Compound; Space group; Theory; Result; experiment
strontium magnesium mercury sulfide Sr7MgHg8S16; P-1; HSEsol; V/N 29 A^3/atom; -
argutite (germanium dioxide); -; DFT-LDA; calculated band gap E_g 1.9 eV; band gap = 4.68 eV (rutile)